DFT results

We ran LAK ΔSCF on r²SCAN geometries on a W atom (bonded to 1 O at 2.41 Å, 8 W at 2.57 to 3.22 Å and 1 Al at 2.69 Å; bonded to the added Al; in the electrode's outer plane) at Al on W's site (in the electrode's outer plane) in a stack of W(110)/m-HfO2(010)/W(110) stack with 5.6 extra O atoms per nm² (remark: atoms' shifts narrowly missed their lab check; one small model of the interface) and found that its W 4f7/2 core-level binding energy referenced to EF and calibrated against one experimental peak is 30.77 eV and its ΔBE of W 4f (reference: mean line inside the electrode, defect absent) is -0.39 eV.

We ran RPBE ΔSCF on r²SCAN+rVV10 geometries on a surface W atom (bonded to H and 10 W; level with the adsorbate-free surface's top heavy atom) beside reacted SiH3(NiPr2) (split into C6H16NSi (on W) and H (on W)) on bare W(110) (coverage 0.88 per nm²) (remark: its lab check passed, but had no case like this; other products may be lower) and found that its W 4f7/2 core-level binding energy relative to EF (calibrated against one experimental peak) is 31.18 eV and its W 4f7/2 binding energy shift relative to the substrate peak is -0.21 eV.

We ran HSE06 ΔSCF on r²SCAN+rVV10 geometries on a W atom (in Cl3HOW; bonded to O and 3 Cl, and to 2 O of the surface) of the adsorbed product of the step O-WCl4* + H2O → O-WCl3(OH)* + HCl (earlier: WCl5 binds at O-H and loses Cl as HCl) on α-cristobalite SiO2 (101) with silanol number αOH = 4.9 nm⁻² (single silanols) (coverage = 0.61/nm2) (remark: its lab check passed, but had no case like this; its calibration, in a metal, may not carry over; the product may have lower forms; about the mean of a spin-split line; functionals disagree widely; less sure for a transition metal in a compound) and found that its BE(W 4f7/2) relative to E_vac of the surface prior to adsorption (single-line experimental calibration) is 41.78 eV.

When a W atom (bonded to 6 C) of intact adsorbed W(CO)6 on hydroxylated monoclinic HfO2(-111) surface (2.3 terminal OH/nm², 2.3 bridging OH/nm²) (coverage = 0.76/nm2) is calculated with HSE06 ΔSCF on r²SCAN+rVV10 geometries (remark: its lab check passed, but had no case like this; its calibration, in a metal, may not carry over; a bond of the surface opens; less sure for a transition metal in a compound), the BE(W 4f7/2) relative to E_vac of the surface prior to adsorption (single-line experimental calibration) is 36.57 eV.

When a W atom (bonded to O and 4 Cl, and to Si and Ni of the surface) of intact adsorbed WOCl4 on clean NiSi(010) slab (Miller indices referred to the Pnma cell with b shortest) (coverage = 0.89/nm2) is calculated with PBEsol ΔSCF on r²SCAN+rVV10 geometries (remark: its lab check passed, but had no case like this; the thin slab distorts; the surface is metastable, as it has a lower form; its calibration, in a metal, may not carry over; at best metastable, as a reacted form is lower; less sure for a transition metal in a compound), the W 4f7/2 core-level binding energy relative to EF (calibrated against one experimental peak) is 32.54 eV.

When a W atom (in F4H2NW; bonded to 4 F and N, and to N of the surface) of the adsorbed product of the step N-WF5* + NH3 → N-WF4(NH2)* + HF (earlier: WF6 binds at N-H and loses F as HF) on β-Si3N4(0001) termination carrying 6.0 NH2 + 6.0 NH per nm² (coverage = 0.67/nm2) is calculated with PBEsol ΔSCF on r²SCAN+rVV10 geometries (remark: its lab check passed, but had no case like this; its calibration, in a metal, may not carry over; the product may have lower forms; less sure, as electrons probably drifted into a level that the hole pulls down; functionals disagree widely; less sure for a transition metal in a compound), the BE(W 4f7/2) relative to E_vac of the surface prior to adsorption (single-line experimental calibration) is 38.22 eV.

When a W atom (bonded to 6 F, and to Rh of the surface) of intact adsorbed WF6 on Rh(111) (clean surface) (coverage = 1.01/nm2) is calculated with r²SCAN ΔSCF on r²SCAN+rVV10 geometries (remark: its lab check passed, but had no case like this; its calibration, in a metal, may not carry over; less sure for a transition metal in a compound), the W 4f7/2 core-level binding energy relative to EF (calibrated against one experimental peak) is 34.34 eV.

When a W atom (bonded to 1 O at 2.14 Å and 8 W at 2.63 to 3.12 Å; in the electrode's outer plane) in a stack of a-Al2O3 between two W(110) contacts (6.2 extra O/nm²) is calculated with r²SCAN ΔSCF (remark: atoms' shifts narrowly missed their lab check; one small model of the interface; the stack has a lower, rebuilt form), the W 4f7/2 core-level binding energy referenced to EF and calibrated against one experimental peak is 31.16 eV and the W 4f core-level shift relative to the mean binding energy inside the electrode is 0.04 eV.

When a W atom (bonded to 1 O at 1.85 Å and 7 W at 2.66 to 3.20 Å; in the electrode's outer plane that the polarization points away from) in a stack of orthorhombic Hf0.5Zr0.5O2 between W(001) electrodes with 6.0 more O per nm² is calculated with PBEsol ΔSCF on r²SCAN geometries (remark: atoms' shifts narrowly missed their lab check; one small model of the interface; the stack has a lower, rebuilt form), the W 4f7/2 core-level binding energy referenced to EF and calibrated against one experimental peak is 31.38 eV, the W 4f core-level shift relative to the mean binding energy inside the electrode is 0.33 eV, the ΔEB(W 4f, initial state) relative to the electrode interior mean is 0.45 eV and the final-state effect on the tungsten 4f binding energy relative to the average inside the electrode is -0.12 eV.

When a W atom (in C5O5W; bonded to 5 C, and to O of the surface) of reacted W(CO)6 (split into C5O5W (on Mo and O) and CO (on Mo)) on 0.5 ML O(3-fold hollow)/Mo(110)-(2×1) (coverage = 0.89/nm2) is calculated with r²SCAN ΔSCF on r²SCAN+rVV10 geometries (remark: its lab check passed, but had no case like this; its calibration, in a metal, may not carry over; other products may be lower; less sure for a transition metal in a compound), the W 4f7/2 core-level binding energy relative to EF (calibrated against one experimental peak) is 31.50 eV.

When a W atom (in Cl5W; bonded to 5 Cl, and to O of the surface) of reacted WCl6 (split into Cl5W (on Ir and O) and Cl (on Ir)) on Ir(111), with a quarter layer of O in fcc hollows (2×2) (coverage 0.98 per nm²) is calculated with PBEsol ΔSCF on r²SCAN+rVV10 geometries (remark: its lab check passed, but had no case like this; its calibration, in a metal, may not carry over; other products may be lower; less sure for a transition metal in a compound), the W 4f7/2 core-level binding energy relative to EF (calibrated against one experimental peak) is 33.08 eV.